Formula & Space group & System & Theory & Remark & Result \\
\hline
Ag4Cu & - & (001) film, about 11 Å thick ({103} on the underlying tetragonal axes), with Au for the outermost Ag & PBEsol & - & average nearest-neighbor distance 2.664 Å; thickness t measured between outermost atomic centres 10.02 Å; substituent–host nearest-neighbor distance in the film 2.793 Å \\
Cd3BeS4 & I-42m & (100) slab, 14.0 Å thick & HSE06 & - & average nearest-neighbor distance 2.254 Å; z_max − z_min of the slab's atomic positions 14.19 Å; shortest interatomic distance 2.025 Å \\
CdBe4Te5 & I-4m2 & (100) slab, 8.1 Å thick & HSE06 & - & average nearest-neighbor distance 2.436 Å; z_max − z_min of the slab's atomic positions 7.035 Å; shortest interatomic distance 2.369 Å \\
CrThS3 & Pnma & (001) slab, 11.7 Å thick & PBEsol & not the ground state & average nearest-neighbor distance 2.444 Å; z_max − z_min of the slab's atomic positions 10.90 Å; shortest interatomic distance 2.306 Å \\
PuK2Cl6 & C2/m & (110) slab, 11.7 Å thick & PBEsol & - & average nearest-neighbor distance 2.692 Å; shortest interatomic distance 2.560 Å \\
CsTbS2 & R-3m & (11-20) surface, 8.1 Å film & PBEsol & - & average nearest-neighbor distance 2.825 Å; z_max − z_min of the slab's atomic positions 6.819 Å; shortest interatomic distance 2.576 Å \\
Zn4Sc5La & - & (101)-oriented film, ~10 Å thick, indexed on the ordered crystal's axes, outermost Sc replaced by Mg & PBEsol & - & average nearest-neighbor distance 2.856 Å; thickness t measured between outermost atomic centres 8.742 Å; substituent–host nearest-neighbor distance in the film 2.804 Å \\
CuNiCo5 & R3m & (11-20) slab, 3.7 Å thick & r2SCAN & - & average nearest-neighbor distance 2.309 Å; z_max − z_min of the slab's atomic positions 2.421 Å; shortest interatomic distance 2.202 Å \\